DFT results

| crystal | space group | system | method | remark | result |
|---|---|---|---|---|---|
| B2 CuY | - | - | DFT (PBEsol) | - | V/N 20.1 Å3/atom |
| Ta2Ni | I4/mcm | on the lattice of Zr2Ni | DFT (PBEsol) | doubtful | intraband plasma energy for polarisation parallel to the c axis 3.614 eV |